First-principles data

crystal	symmetry	case	method	remark	result
a-InGaZnO (In:Ga:Zn = 1:2:1)	-	H atom (neighbours Ga at 1.58 Å (which has 3 O); nearest O at 2.45 and 2.64 Å) at an O vacancy with one H 2.0 Å away (charge 0; as H on metal; the missing O was bonded to 2 Ga and 1 Zn; the metals nearest to the vacant site are Ga at 1.6 Å, Zn at 2.1 Å, Ga at 2.3 Å, Ga at 3.1 Å and Zn at 3.1 Å)	HSE06 on r2SCAN geometries	a learned potential made the glass; this form is never the stable one in HSE06	Ns↑ − Ns↓ in the atom's PAW sphere 0.008 electrons
gallium nitride	-	V_Ga-In_Ga pair, charge -2, spin 1/2, about Cs symmetry, nucleus: N with 3 Ga at 1.85 to 1.86 Å, 3.41 Å from the atom with the most spin, mean of 2 alike	r2SCAN on HSE06 geometries	-	¹⁴N quadrupole coupling constant e²qQ/h -2.09 MHz; ∫(ρ↑ − ρ↓) dV over the atom's Voronoi cell 0.058 electrons
otherwise clean GaAs(110) under +3.0% in-plane strain	-	reaction CH3* + H* → CH4(g) (recombinative desorption) at two bonded surface atoms (Ga-CH3 and As-H), surface cell area 1.44 nm²	r2SCAN+rVV10	-	zero-point correction to the activation barrier -0.07 eV; zero-point vibrational energy (ZPVE) correction to the reaction energy for forming the separated products 0.03 eV
a-InGaZnO (In:Ga:Zn = 4:1:1)	-	In atom (with a share of the trapped electrons; neighbours O at 2.07, 2.22, 2.26 and 2.28 Å; nearest metal In at 2.83 Å; 1.9 Å from the defect) at an O vacancy holding one H (charge -1; as H on metal; the missing O was bonded to 3 In and 1 Zn; nearest metals In at 1.9 Å, Zn at 2.2 Å, In at 2.3 Å, In at 2.5 Å and Ga at 3.2 Å)	LAK on r2SCAN geometries	such values missed their lab check, which had only other elements; a learned potential made the glass; it may ionize in a larger cell; metals trap two of the electrons, and in HSE06 such forms are almost never as stable as charge +1	¹¹⁵In NMR quadrupolar coupling parameter C_Q -360 MHz; ηQ 0.46
Ru(0001), with a quarter layer of O in hcp hollows (2×2)	-	band of the in-plane vibration of H bonded to three Ru (the lower in wavenumber of 2 such; one mode per cell) at the reacting site after the step RuCp2 → C10H9Ru* + H* (RuCp2 dissociates at a C-H bond of a ring), 1.0 nm² supercell	r2SCAN+rVV10	not checked against measurements; the product may have lower forms	IIR per cell (E ⊥ surface) 0.1 km/mol
homogeneous gas reaction in which PtCl2(CO) oxidatively adds HF to afford PtHCl2F(CO)	-	-	ωB97X-D3(BJ)	a species has a lower, rearranged form	entropy of reaction at 298 K and 1 bar -139.4 J/(mol K); ZPE contribution to the enthalpy of reaction 3.9 kJ mol⁻¹
ZrCl4 on unpassivated TiC(100)	-	adsorbed as the whole molecule, 0.82 per square nanometre	r2SCAN+rVV10	-	energy cost of deforming the surface to its adsorbed geometry 0.49 eV; distortion energy of the adsorbate, E_dist,ads 2.36 eV; interaction energy of adsorbate and substrate frozen in their adsorbed geometries -5.72 eV; Ec^nl contribution to E_ads -0.69 eV; ΔZPVE upon adsorption 0.04 eV; highest-frequency harmonic mode of the adsorbate 348 cm-1
HF2⁻ attack on the Si-O bond of Si(OH)2-O in the Si(OH)2O(SiH2O)4 ring, a cluster model of SiO2, in water	-	3 additional explicit water molecules, 1 M etchant, associative mechanism	ωB97M-V/C-PCM//B3LYP-D4	this method missed its lab check; no saddle was found, so a constrained structure stands in for it	ΔG(separated reactants → TS2) for Si–O bond cleavage with transfer of hydrogen at 25 °C 42.8 kJ mol⁻¹
alpha-aluminum oxide	No. 167	Cr_Al, spin-1/2 center with charge +2 and roughly C1 symmetry	HSE06	-	total aluminum spin population 0.02 electrons; total chromium spin population 1.15 electrons; total oxygen spin population -0.17 electrons
bare RuO2(110)	-	ordered monolayer of the amine C4H11N (R-NH2 → RNH2*, R = butyl)	optB88-vdW on rev-vdW-DF2 geometries	not checked against measurements; r2SCAN+rVV10's magnetism here may be an artefact; a small difference, which magnifies errors; at one density or more, without spin, though the layer may be magnetic	ΔE per added molecule (2.55 → 3.40 molecules/nm², ΔE < 0 favorable) -1.6 eV; ΔE per added molecule (3.40 → 5.10 molecules/nm², ΔE < 0 favorable) -0.9 eV
bulk solid phase of FeCl2	C2/m	etch reaction FeCl2(s) + 2 Hhfac(g) → Fe(hfac)2(g) + 2 HCl(g)	r2SCAN+rVV10	-	overall ΔE per removed atom 1.20 eV
(2×1)-reconstructed Si0.5Ge0.5(100) with each dimer atom capped by a single H	-	surface Si atom (bonded to Si and 2 Ge, and to Si of the adsorbate; level with the adsorbate-free surface's top heavy atom) beside the adsorbed product of the step Si-H* + SiH3(NiPr2) → Si-SiH3* + HNiPr2, at a coverage of 0.82/nm²	HSE06 ΔSCF on r2SCAN+rVV10 geometries	its lab check passed, but had no case like this; one random arrangement of the alloy; the product may have lower forms	Si 2p3/2 binding energy (referenced to the vacuum level of the adsorbate-free surface, calibrated to one measured line) 104.03 eV; ΔBE(Si 2p3/2) vs. the substrate peak 0.03 eV
non-crystalline HfSiO4	-	reaction Si-O + H2S → Si-SH + H-O of one molecule with one Si-O bond, lowest obtained in a survey of bonds of the same type	PBE0-D3(BJ) on r2SCAN+rVV10 geometries	the same calculation in r2SCAN+rVV10 missed its lab check on reaction energies; a learned potential made the glass; the search is unsure in glasses with a metal; the attacked bond doesn't fully break	overall reaction energy from the free gas molecule and guest-free glass to the product (negative if downhill) -0.40 eV
Si vacancy defect near the (001) Si/Si2N2O interface	-	0.9 Å into the Si from interface 2, at a site bonded to 1 N + 1 O + 2 Si	HISS	one site in one model; its rebonding leaves an atom further out short of a bond; a broken-symmetry spin state; the same calculation in HSE06 missed its lab check	Hubbard U of the defect level, U_eff, with q = +1 as the middle charge state 0.32 eV
polar orthorhombic (Pca21) ZrO2 with N on 1.56% of the anion sites and H on 1.56% of the anion sites	-	Zr32O62NH periodic cell, no epitaxial constraint, relaxed lattice	PBEsol	not checked against measurements	a 5.252 Å; cell parameter b 5.051 Å; c-axis lattice parameter 5.077 Å
tetragonal tin monoxide	-	H_i-F_O pair, charge +2, C1 symmetry, atom: the defect's H, with 1 O as neighbours	r2SCAN	-	largest wavenumber from the one-atom partial Hessian (rest of the lattice frozen) 3242 cm-1; single-atom vibrational frequency along the axis of intermediate stiffness with all other atoms frozen 986 cm-1; Einstein wavenumber along the softest principal axis (all other atoms fixed) 786 cm-1